Relaxed structures from a DFT study of interstitial Ga at the 30° Shockley partial in Si (Fd-3m)

They can include metastable forms and reference structures, such as a clean host or a free molecule. Learned potentials proposed many of the starting structures, and made any amorphous part.

The defect in the dipole's cell (GaSi576, charge +3), relaxed in r2SCAN:
577
Lattice="20.5541 -18.8822 0.9265 19.5229 18.8822 -0.7957 0 0 15.3992" pbc="T T T"
Si 11.991 9.028 -0.319
Si 27.565 9.826 -0.266
Si 16.494 5.889 -0.153
Si 25.379 6.672 -0.18
Si 25.359 9.023 -0.187
Si 14.23 9.806 -0.201
Si 14.26 12.174 -0.177
Si 21.012 2.742 -0.051
Si 16.546 3.532 -0.087
Si 23.221 3.531 -0.077
Si 23.168 5.885 -0.129
Si 18.72 6.666 -0.126
Si 18.703 9.024 -0.14
Si 20.926 9.805 -0.138
Si 20.937 12.164 -0.106
Si 16.5 12.948 -0.114
Si 23.155 12.951 -0.136
Si 23.193 15.308 -0.064
Si 16.564 15.308 -0.032
Si 18.802 16.106 -0.014
Si 12.373 -0.408 0.14
Si 18.909 -0.397 0.079
Si 14.546 0.391 0.067
Si 21.115 0.387 0.057
Si 12.418 -2.775 0.266
Si 25.745 -2.752 0.253
Si 28.08 -6.666 0.401
Si 10.285 -6.032 0.435
Si 10.279 -3.723 0.435
Si 30.319 -3.478 0.45
Si 30.324 -5.87 0.505
Si 8.045 -6.723 0.553
Si 5.875 -2.768 0.667
Si 32.611 -2.741 0.848
Si 5.954 -0.388 0.845
Si 3.787 0.414 0.944
Si 39.556 -0.408 1.077
Si 37.365 0.402 1.135
Si 4.066 2.768 1.169
Si 6.332 3.534 1.244
Si 6.377 5.898 1.322
Si 32.901 -0.377 1.358
Si 33.122 3.61 1.447
Si 33.136 5.95 1.489
Si 8.626 6.65 1.52
Si 28.7 6.716 1.608
Si 28.686 9.056 1.63
Si 10.876 9.835 1.581
Si 9.183 -0.62 1.714
Si 10.946 2.698 1.68
Si 30.916 2.867 1.658
Si 13.132 5.881 1.679
Si 26.503 5.897 1.732
Si 15.354 9.029 1.737
Si 24.249 9.801 1.746
Si 24.345 2.746 1.846
Si 13.169 3.518 1.761
Si 26.545 3.542 1.781
Si 19.837 5.883 1.807
Si 15.363 6.667 1.758
Si 22.055 6.664 1.796
Si 22.034 9.019 1.784
Si 17.586 9.807 1.782
Si 17.606 12.167 1.815
Si 24.251 12.151 1.773
Si 19.834 12.952 1.827
Si 28.856 -0.382 1.922
Si 24.471 0.392 1.936
Si 17.673 2.746 1.86
Si 19.892 3.526 1.864
Si 19.889 15.31 1.907
Si 22.112 16.109 1.882
Si 15.59 -0.398 2.04
Si 22.265 -0.401 1.973
Si 11.242 0.373 2.038
Si 17.797 0.392 2.001
Si 17.967 -16.111 2.108
Si 20.192 -15.318 2.086
Si 20.173 -3.535 2.112
Si 15.721 -2.752 2.128
Si 22.391 -2.754 2.117
Si 20.243 -12.959 2.161
Si 15.825 -12.156 2.214
Si 22.472 -12.178 2.174
Si 15.822 -9.806 2.237
Si 22.488 -9.816 2.202
Si 18.038 -9.026 2.199
Si 24.72 -9.04 2.247
Si 18.014 -6.671 2.183
Si 24.708 -6.677 2.223
Si 13.568 -5.904 2.245
Si 20.232 -5.891 2.172
Si 13.521 -3.55 2.193
Si 26.898 -3.529 2.214
Si 26.94 -5.892 2.301
Si 9.167 -2.879 2.326
Si 29.126 -2.712 2.302
Si 30.923 0.616 2.324
Si 29.199 -9.851 2.403
Si 11.386 -9.063 2.351
Si 11.371 -6.725 2.372
Si 31.453 -6.666 2.47
Si 6.939 -5.953 2.496
Si 6.958 -3.614 2.544
Si 33.701 -5.911 2.666
Si 7.255 0.371 2.696
Si 33.764 -3.545 2.771
Si 36.027 -2.774 2.829
Si 2.719 -0.404 2.861
Si 0.528 0.401 2.921
Si 36.312 -0.424 3.059
Si 34.166 0.414 3.218
Si 7.477 2.71 3.153
Si 34.21 2.79 3.333
Si 32.029 6.719 3.432
Si 9.746 3.437 3.537
Si 29.794 3.715 3.544
Si 9.751 5.828 3.478
Si 29.789 6.026 3.543
Si 11.991 9.029 3.534
Si 11.986 6.649 3.579
Si 27.579 9.813 3.581
Si 14.312 2.739 3.727
Si 27.654 2.772 3.707
Si 16.489 5.885 3.698
Si 23.178 5.884 3.718
Si 18.715 6.665 3.724
Si 25.39 6.674 3.665
Si 18.702 9.024 3.709
Si 25.365 9.026 3.66
Si 14.228 9.811 3.651
Si 20.925 9.807 3.711
Si 14.253 12.181 3.68
Si 20.942 12.166 3.742
Si 16.495 12.951 3.742
Si 23.164 12.953 3.712
Si 27.708 0.406 3.826
Si 21.021 2.743 3.797
Si 16.538 3.526 3.765
Si 23.23 3.529 3.77
Si 16.556 15.311 3.832
Si 23.215 15.312 3.782
Si 18.792 16.106 3.845
Si 18.949 -0.395 3.917
Si 25.532 -0.4 3.899
Si 14.434 0.388 3.948
Si 21.155 0.389 3.894
Si 21.279 -16.113 4.007
Si 23.519 -15.32 4.026
Si 19.053 -2.75 4.027
Si 12.22 -0.425 4.046
Si 16.895 -15.305 4.058
Si 23.578 -12.959 4.103
Si 16.923 -12.949 4.123
Si 19.142 -12.168 4.094
Si 19.148 -9.81 4.122
Si 21.372 -9.032 4.124
Si 21.35 -6.674 4.106
Si 16.901 -5.891 4.109
Si 23.577 -5.898 4.133
Si 16.843 -3.537 4.053
Si 23.523 -3.54 4.062
Si 12.411 -2.771 4.123
Si 25.745 -2.748 4.102
Si 25.819 -12.185 4.164
Si 12.507 -9.831 4.248
Si 25.844 -9.817 4.185
Si 14.713 -9.027 4.17
Si 14.69 -6.677 4.159
Si 28.084 -9.04 4.301
Si 28.092 -6.66 4.252
Si 10.242 -5.912 4.292
Si 10.22 -3.551 4.299
Si 30.349 -3.457 4.291
Si 8.042 -6.723 4.404
Si 30.331 -5.845 4.352
Si 5.917 -2.788 4.51
Si 6.132 -0.426 4.634
Si 32.63 -2.735 4.675
Si 3.923 0.395 4.749
Si 30.941 0.618 4.775
Si 39.504 -0.41 4.968
Si 37.313 0.398 5.043
Si 4.085 2.759 5.009
Si 32.988 -0.409 5.07
Si 6.346 3.523 5.077
Si 6.386 5.891 5.163
Si 33.134 3.624 5.273
Si 33.141 5.96 5.337
Si 30.933 2.878 5.384
Si 8.63 6.648 5.365
Si 10.873 9.841 5.431
Si 10.918 2.684 5.545
Si 13.123 5.87 5.533
Si 28.694 6.726 5.503
Si 28.685 9.063 5.502
Si 13.154 3.503 5.616
Si 26.538 3.548 5.631
Si 26.497 5.902 5.588
Si 15.356 6.66 5.608
Si 22.057 6.664 5.641
Si 15.352 9.025 5.585
Si 22.033 9.018 5.632
Si 17.585 9.803 5.632
Si 24.248 9.799 5.593
Si 24.247 12.149 5.626
Si 28.981 -0.366 5.687
Si 17.678 2.747 5.706
Si 24.34 2.747 5.703
Si 19.895 3.528 5.71
Si 19.839 5.884 5.654
Si 17.609 12.163 5.662
Si 19.838 12.951 5.674
Si 22.122 16.109 5.723
Si 15.625 -0.398 5.845
Si 22.246 -0.401 5.847
Si 17.822 0.393 5.821
Si 24.445 0.392 5.82
Si 19.897 15.309 5.752
Si 20.186 -15.316 5.944
Si 17.961 -16.114 5.971
Si 20.24 -12.957 6.015
Si 22.468 -12.173 6.027
Si 18.013 -6.669 6.037
Si 20.231 -5.891 6.025
Si 13.528 -3.553 6.041
Si 20.172 -3.535 5.964
Si 15.726 -2.753 5.969
Si 22.39 -2.755 5.968
Si 11.086 0.353 5.986
Si 15.829 -12.15 6.06
Si 15.823 -9.801 6.087
Si 22.489 -9.811 6.053
Si 18.04 -9.024 6.051
Si 24.722 -9.034 6.098
Si 24.714 -6.669 6.072
Si 13.573 -5.906 6.087
Si 26.949 -5.881 6.147
Si 26.915 -3.513 6.061
Si 29.152 -2.695 6.134
Si 11.386 -9.065 6.177
Si 11.375 -6.728 6.173
Si 29.201 -9.852 6.252
Si 31.445 -6.659 6.319
Si 6.933 -5.956 6.35
Si 9.141 -2.869 6.303
Si 6.941 -3.618 6.424
Si 33.69 -5.902 6.524
Si 33.735 -3.535 6.616
Si 7.089 0.4 6.648
Si 35.995 -2.767 6.685
Si 2.781 -0.404 6.662
Si 0.586 0.4 6.737
Si 36.162 -0.405 6.947
Si 9.139 -0.617 6.957
Si 7.448 2.728 7.023
Si 33.959 0.422 7.07
Si 34.162 2.785 7.181
Si 9.743 5.832 7.332
Si 32.029 6.723 7.281
Si 9.73 3.445 7.394
Si 29.842 3.563 7.378
Si 29.826 5.92 7.387
Si 11.981 6.65 7.429
Si 11.99 9.029 7.381
Si 27.564 9.827 7.432
Si 27.656 2.77 7.548
Si 16.495 5.889 7.547
Si 25.377 6.676 7.515
Si 25.358 9.025 7.51
Si 14.229 9.808 7.499
Si 14.256 12.176 7.524
Si 27.834 0.422 7.614
Si 14.325 2.738 7.573
Si 21.012 2.743 7.647
Si 16.546 3.532 7.612
Si 23.22 3.531 7.619
Si 23.167 5.886 7.568
Si 18.721 6.666 7.573
Si 18.703 9.024 7.56
Si 20.926 9.805 7.562
Si 20.937 12.164 7.594
Si 23.156 12.95 7.564
Si 16.497 12.95 7.586
Si 23.194 15.308 7.637
Si 25.625 -0.397 7.722
Si 16.559 15.31 7.669
Si 18.799 16.106 7.687
Si 12.373 -0.408 7.84
Si 18.908 -0.396 7.776
Si 14.546 0.391 7.766
Si 21.114 0.387 7.751
Si 21.292 -16.114 7.851
Si 16.864 -15.316 7.91
Si 23.53 -15.322 7.866
Si 23.584 -12.961 7.947
Si 19.133 -12.173 7.946
Si 16.835 -3.535 7.904
Si 23.528 -3.536 7.91
Si 19.044 -2.751 7.876
Si 25.754 -2.746 7.946
Si 16.911 -12.956 7.974
Si 25.825 -12.192 8.009
Si 19.147 -9.814 7.972
Si 25.845 -9.822 8.033
Si 14.707 -9.03 8.021
Si 21.371 -9.033 7.974
Si 14.679 -6.679 8.012
Si 21.354 -6.673 7.955
Si 16.891 -5.89 7.96
Si 23.58 -5.894 7.981
Si 12.418 -2.775 7.965
Si 12.492 -9.813 8.1
Si 28.083 -9.041 8.149
Si 28.087 -6.66 8.101
Si 10.286 -6.032 8.135
Si 10.279 -3.723 8.135
Si 30.327 -3.448 8.144
Si 30.321 -5.839 8.204
Si 8.045 -6.723 8.252
Si 5.876 -2.769 8.368
Si 32.596 -2.722 8.536
Si 5.955 -0.389 8.546
Si 3.789 0.414 8.645
Si 39.548 -0.409 8.78
Si 37.354 0.398 8.839
Si 4.066 2.767 8.869
Si 6.332 3.533 8.944
Si 32.825 -0.384 8.993
Si 6.377 5.898 9.022
Si 33.116 3.614 9.141
Si 33.134 5.953 9.188
Si 8.626 6.65 9.22
Si 30.904 2.892 9.342
Si 28.696 6.725 9.308
Si 28.684 9.063 9.331
Si 10.873 9.839 9.279
Si 9.184 -0.621 9.414
Si 10.946 2.697 9.38
Si 13.132 5.88 9.379
Si 26.498 5.908 9.429
Si 15.354 9.029 9.436
Si 24.25 9.801 9.445
Si 24.34 2.748 9.544
Si 13.17 3.518 9.461
Si 26.536 3.556 9.47
Si 19.837 5.882 9.507
Si 15.363 6.667 9.457
Si 22.055 6.664 9.495
Si 22.034 9.019 9.484
Si 17.586 9.807 9.481
Si 17.605 12.167 9.513
Si 24.251 12.151 9.472
Si 19.833 12.952 9.526
Si 28.825 -0.38 9.612
Si 24.461 0.393 9.623
Si 17.673 2.746 9.56
Si 19.892 3.526 9.563
Si 19.888 15.31 9.606
Si 22.111 16.108 9.582
Si 15.591 -0.398 9.74
Si 22.258 -0.4 9.668
Si 11.243 0.372 9.738
Si 17.797 0.392 9.7
Si 17.965 -16.115 9.809
Si 20.19 -15.319 9.786
Si 20.171 -3.535 9.81
Si 15.721 -2.752 9.828
Si 22.388 -2.754 9.811
Si 20.242 -12.96 9.861
Si 15.823 -12.155 9.913
Si 22.471 -12.178 9.874
Si 15.822 -9.805 9.936
Si 22.487 -9.817 9.902
Si 18.038 -9.026 9.898
Si 24.719 -9.04 9.946
Si 18.013 -6.671 9.883
Si 24.707 -6.677 9.922
Si 13.568 -5.902 9.945
Si 20.231 -5.891 9.871
Si 13.522 -3.549 9.893
Si 26.896 -3.528 9.912
Si 30.884 0.626 9.904
Si 26.938 -5.891 9.998
Si 9.167 -2.88 10.026
Si 29.119 -2.703 9.995
Si 29.199 -9.851 10.102
Si 11.386 -9.061 10.052
Si 11.372 -6.724 10.072
Si 31.448 -6.661 10.162
Si 6.94 -5.955 10.196
Si 6.959 -3.615 10.245
Si 33.695 -5.908 10.366
Si 33.741 -3.543 10.445
Si 7.256 0.371 10.396
Si 36.008 -2.776 10.525
Si 2.719 -0.405 10.561
Si 0.527 0.401 10.619
Si 36.276 -0.423 10.757
Si 34.108 0.388 10.852
Si 7.477 2.71 10.853
Si 34.196 2.767 11.02
Si 32.028 6.718 11.131
Si 9.746 3.436 11.237
Si 29.787 3.724 11.236
Si 9.751 5.827 11.177
Si 29.785 6.032 11.243
Si 11.991 9.028 11.23
Si 11.986 6.648 11.277
Si 14.228 9.81 11.35
Si 27.579 9.812 11.285
Si 14.312 2.738 11.426
Si 27.64 2.796 11.397
Si 16.489 5.885 11.398
Si 23.177 5.885 11.418
Si 18.716 6.664 11.424
Si 25.388 6.677 11.366
Si 18.702 9.023 11.408
Si 25.364 9.028 11.361
Si 20.926 9.806 11.411
Si 14.252 12.18 11.376
Si 20.943 12.166 11.441
Si 16.493 12.95 11.44
Si 23.164 12.952 11.411
Si 27.652 0.435 11.465
Si 21.02 2.743 11.497
Si 16.539 3.526 11.465
Si 23.228 3.53 11.469
Si 16.548 15.309 11.524
Si 23.216 15.311 11.481
Si 18.786 16.105 11.542
Si 18.948 -0.395 11.616
Si 25.498 -0.401 11.596
Si 14.435 0.388 11.648
Si 21.153 0.389 11.593
Si 21.278 -16.114 11.706
Si 23.518 -15.32 11.725
Si 19.052 -2.75 11.726
Si 12.221 -0.425 11.746
Si 16.882 -15.314 11.754
Si 16.917 -12.957 11.821
Si 23.578 -12.96 11.803
Si 19.137 -12.173 11.793
Si 19.145 -9.814 11.821
Si 21.369 -9.035 11.823
Si 21.347 -6.676 11.805
Si 16.901 -5.892 11.808
Si 23.573 -5.9 11.83
Si 16.843 -3.538 11.752
Si 23.511 -3.542 11.759
Si 12.412 -2.771 11.823
Si 25.729 -2.746 11.791
Si 25.819 -12.186 11.864
Si 12.507 -9.832 11.949
Si 25.843 -9.819 11.884
Si 14.712 -9.028 11.87
Si 14.689 -6.677 11.859
Si 28.088 -6.662 11.948
Si 28.083 -9.042 12
Si 10.242 -5.912 11.993
Si 30.327 -5.848 12.049
Si 10.22 -3.551 11.999
Si 30.338 -3.459 11.982
Si 8.043 -6.723 12.106
Si 5.917 -2.788 12.209
Si 6.133 -0.426 12.333
Si 30.901 0.624 12.348
Si 32.619 -2.745 12.373
Si 3.924 0.395 12.447
Si 39.497 -0.41 12.662
Si 37.304 0.399 12.729
Si 4.085 2.758 12.709
Si 32.951 -0.409 12.76
Si 6.346 3.523 12.777
Si 6.385 5.891 12.863
Si 33.128 3.606 12.963
Si 33.137 5.947 13.034
Si 30.922 2.861 13.067
Si 8.63 6.647 13.064
Si 10.874 9.836 13.128
Si 10.918 2.684 13.245
Si 13.123 5.87 13.232
Si 28.696 6.719 13.208
Si 28.686 9.058 13.206
Si 28.913 -0.358 13.325
Si 13.155 3.503 13.315
Si 26.534 3.553 13.331
Si 26.495 5.905 13.29
Si 15.357 6.66 13.307
Si 22.057 6.664 13.342
Si 15.352 9.024 13.284
Si 22.033 9.018 13.332
Si 17.585 9.802 13.331
Si 24.248 9.798 13.295
Si 24.247 12.148 13.327
Si 17.678 2.747 13.406
Si 24.337 2.748 13.404
Si 19.895 3.527 13.411
Si 19.839 5.883 13.354
Si 17.609 12.163 13.36
Si 19.838 12.95 13.373
Si 19.896 15.309 13.448
Si 22.121 16.109 13.421
Si 15.626 -0.398 13.546
Si 22.238 -0.402 13.549
Si 17.823 0.393 13.522
Si 24.433 0.394 13.523
Si 20.183 -15.318 13.642
Si 17.956 -16.114 13.666
Si 20.238 -12.959 13.713
Si 22.467 -12.174 13.726
Si 18.037 -9.027 13.75
Si 18.011 -6.672 13.737
Si 20.229 -5.893 13.724
Si 13.528 -3.554 13.741
Si 20.169 -3.536 13.664
Si 15.727 -2.753 13.669
Si 22.385 -2.756 13.668
Si 11.086 0.353 13.686
Si 15.824 -12.157 13.758
Si 15.82 -9.806 13.786
Si 22.486 -9.813 13.752
Si 24.72 -9.036 13.797
Si 24.709 -6.672 13.771
Si 13.573 -5.907 13.787
Si 26.944 -5.888 13.844
Si 26.88 -3.52 13.754
Si 29.12 -2.718 13.819
Si 29.2 -9.854 13.95
Si 11.386 -9.066 13.877
Si 11.375 -6.729 13.873
Si 31.447 -6.666 14.012
Si 9.141 -2.869 14.003
Si 6.933 -5.956 14.051
Si 6.941 -3.618 14.124
Si 33.691 -5.908 14.224
Si 33.736 -3.54 14.31
Si 7.089 0.4 14.347
Si 35.997 -2.772 14.384
Si 2.78 -0.404 14.358
Si 0.585 0.4 14.43
Si 36.178 -0.412 14.641
Si 9.139 -0.617 14.657
Si 7.447 2.728 14.723
Si 33.979 0.421 14.769
Si 34.162 2.787 14.88
Ga 30.943 -0.666 15.003
Si 9.743 5.832 15.031
Si 32.03 6.715 14.979
Si 9.73 3.445 15.093
Si 29.851 3.532 15.082
Si 29.831 5.899 15.089
Si 11.981 6.649 15.128
Si 27.656 2.767 15.246
Si 27.818 0.417 15.316
Si 14.325 2.739 15.273
Si 25.61 -0.405 15.425
Si 21.291 -16.114 15.549
Si 16.865 -15.315 15.608
Si 23.529 -15.322 15.565
Si 23.583 -12.962 15.646
Si 19.133 -12.174 15.645
Si 16.835 -3.536 15.604
Si 23.52 -3.539 15.611
Si 19.045 -2.751 15.578
Si 16.91 -12.957 15.673
Si 25.824 -12.193 15.708
Si 19.146 -9.815 15.671
Si 25.843 -9.824 15.732
Si 14.706 -9.033 15.721
Si 21.37 -9.034 15.674
Si 14.679 -6.682 15.711
Si 21.352 -6.675 15.655
Si 16.891 -5.892 15.66
Si 23.578 -5.897 15.681
Si 12.491 -9.819 15.799
Si 28.082 -9.045 15.848
